* cubic BaCl2 (Fm-3m): DFT (r2SCAN) formation energy -2.94 eV per atom [measured: BaCl2 (Pnma): formation enthalpy = -855 kJ/mol (298 K)]
* HfTi (C2/m): DFT (PBEsol) formation energy 0.04 eV per atom